Computed values

Ga2AlBP4 (Pm) | DFT (PBEsol) | average volume per atom: 17.8 Å3/atom
NaCl-type SnP | revPBE (remark: doubtful: it includes the strain energy of another functional's geometry) | formation energy: 0.01 eV atom⁻¹
ordered Al<sub>2</sub>As<sub>0.75</sub>P<sub>0.25</sub>Bi (R3m, #160) | PET-MAD-S 1.6 (machine-learned potential) | average volume per atom: 27.0 Å3/atom
GeBiSbSe<sub>4</sub>, two-dimensional crystal | HSE06@PBE | calculated VBM–CBM gap: 1.11 eV
ordered Sn<sub>0.5</sub>Ge<sub>0.5</sub>S<sub>0.5</sub>Te<sub>0.5</sub> (R3m, #160) | DFT (PBEsol) | lowest zone-center optical phonon frequency (negative if imaginary): 73.00 cm^-1
ordered Hf<sub>0.25</sub>Zr<sub>0.25</sub>Ti<sub>0.5</sub>O<sub>2</sub> (Imm2, #44), (100) face, 10.1 Å slab | HSE03 | calculated smallest direct gap: 2.997 eV
alpha-Al<sub>2</sub>O<sub>3</sub>, (0001) face, 6.5 Å slab | DFT (PBEsol) | VBM depth below vacuum: 7.10 eV
GaS, As substituting for S (As<sub>S</sub>) in a sheet, doped with 25% arsenic, biaxially strained in-plane by +1.2% | DFT-LDA (remark: doubtful) | total spin magnetic moment of the cell: 0.000 μ_B | largest atomic spin magnetic moment: 0.000 μ_B